Calculated properties

| Compound | Functional | Result |
|---|---|---|
| Br\|Si1Ge3Si1\|Cl at +2% strain with 15×10¹² electrons per cm² | VASP (PBE, rigid bands) | bandgap Stark shift -25 meV; applied gate bias 1.13 V; capacitance-equivalent thickness (CET) 1.68 nm |
| Br\|Si2\|CH3 at −1% strain with 19×10¹² electrons per cm² | Our DFT code (LDA, rigid bands) | bandgap Stark shift 23 meV; capacitance-equivalent thickness (CET) 1.41 nm |